DFT results

compound, space group, method, elastic shear modulus [GPa], Young's modulus [GPa]
Ba2V3O9, P21, r2SCAN+U+rVV10, 32, 81